Calculated properties

cobalt metal (P6_3/mmc, hexagonal), randomly placed P atoms on Co sites, 3.1 for every 100 sites of the host lattice, starting from ferromagnetic order, stationary atoms, mean over transport directions, conductivities of both spins summed
functional: LDA + Kubo-Greenwood on PBEsol geometries
remark: not checked against measurements; spin mixing could raise it
residual resistivity: 24.9 μΩ cm
residual resistivity per defect concentration: 8.0 μΩ cm per % of sites

the reaction CH3CHCH3* → CH3CCH3* + H* on N/Ti-terminated TiN(100)
functional: harmonic transition-state theory on RPBE//rev-vdW-DF2
log10 of the forward rate constant in s⁻¹ (200 °C): -4.9
log10 of the forward rate constant in s⁻¹ (300 °C): -1.9
log10 of the forward rate constant in s⁻¹ (400 °C): 0.3
log10 of the backward rate constant in s⁻¹ (300 °C, per site at unit coverages): 13.1

wet-etch step in which aqueous H3PO4 breaks the Ge-O bond of Ge(GeH3)3-OH (a cluster representing germanium), 3 additional explicit H₂O, etchant at 1 mol L⁻¹, associative reaction path
functional: ωB97M-V/C-PCM//B3LYP-D4
remark: this method missed its lab check
Gibbs energy of the reactant complex relative to the separated reactants (25 °C): 24.1 kJ/mol
Gibbs energy of the intermediate relative to the separated reactants (adduct, 25 °C): 19.0 kJ/mol
Gibbs energy of the second transition state relative to the separated reactants (Ge-O breaks, 25 °C): 43.3 kJ/mol
Gibbs energy of the product complex relative to the separated reactants (25 °C): -0.9 kJ/mol

gas-phase dissociation ZrCl3(SMe) → ZrCl2(SMe) + Cl
functional: CCSD(T)//ωB97X-D3(BJ)
remark: not checked against measurements
bond dissociation energy at 0 K: 5.00 eV

N(CH3)3* dissociation to CH3N(CH2)CH3* + H* on the (110) face of the γ phase of TiAl, Al-terminated
functional: rev-vdW-DF2
remark: not checked against measurements
reaction energy (each species adsorbed separately): 0.03 eV

the fcc Rh(111) / 1 atomic plane of bcc W(110) / fcc Rh(111) junction, listed from the bottom up, matched at 6:5:6 surface cells, strained by up to 2.6%, each crystal's close-packed rows turned from the last one's by 19° then 19°, the two leads twinned
functional: r²SCAN
remark: this method missed its lab check; an idealized interface; a layer is distorted or partly rebuilt; it has moments that may be an artifact
work of adhesion (between the W and the upper Rh): 6.08 J/m²

amorphous InGaZnO4 generated with a cooling rate of 270 K/ps, O atom (of a hydroxyl; neighbours Ga at 1.87 Å (which has 4 O), In at 2.26 Å (6 O); H at 0.983 Å; 0.98 Å from the defect) at interstitial H (charge +1; as a hydroxyl; nearest metals Ga at 2.4 Å, Ga at 2.6 Å, In at 2.7 Å, In at 2.8 Å and Ga at 2.9 Å)
functional: HSE06 ΔSCF on r2SCAN geometries
remark: a learned potential made the glass; without the cell's charged background, about 0.2 eV higher per unit of positive charge
core-level O 1s binding-energy shift (relative to its element's mean in the defect-free film): 2.02 eV

reaction cyclo[CH(Si)CHCHCHCH]* → (Cp)* + Si* on Co/Si-terminated CoSi(100)
functional: rev-vdW-DF2
Si-C distance in the transition state (breaking bond): 2.46 Å
magnitude of the transition state's imaginary frequency (rigid slab): 54 cm-1
net Bader charge on the adsorbate in the transition state: -0.39 e
zero-point correction to the forward barrier: -0.03 eV

rock salt-type Al0.83Sc0.17N:Y (16.7% of cations), stress-free, Al32Sc8Y8N48 SQS supercell, one configuration
functional: r²SCAN
remark: the same calculation in r2SCAN+rVV10 missed its lab check
energy relative to the wurtzite phase: 249.5 meV per formula unit

gas-phase dissociative ionization e⁻ + pyridine → C5H4N (SMILES [c]1ccncc1) + H⁺ + 2 e⁻
functional: r2SCAN-D4//ωB97X-D3(BJ)
thermochemical threshold energy at 0 K: 18.13 eV

amorphous TiO2 with 4.1×10¹⁴ OH/cm², reaction O-H* + Hf(NMe2)4 → O-Hf(NMe2)3* + HNMe2 (Hf(NMe2)4 = tetrakis(dimethylamido)hafnium) at a full inhibitor layer of butanethiol (bound by BuSH + OH* → C4H9S* + H2O; 2.7 per nm²), 10 Pa gas pressure, 1.46 nm² cell
functional: transition-state theory on optB88-vdW//r2SCAN+rVV10
remark: not checked against measurements; a lower path may exist; a surface atom is drawn up, over an unknown barrier; from a constrained structure, not a true saddle; one patch of a glass that a learned potential made; the top may be a constrained point on the way into the layer; with estimated vibrations
log10 of the net rate per site in s⁻¹, ignoring competing reactions (150 °C): -1.2
log10 of the net rate per site in s⁻¹, ignoring competing reactions (250 °C): 1.1
log10 of the net rate per site in s⁻¹, ignoring competing reactions (350 °C): 0.2

gaseous HfCl(NH2)⁻, anion of: amidochlorohafnium
functional: ωB97M-V//ωB97X-D3(BJ)
ground-state spin multiplicity: 2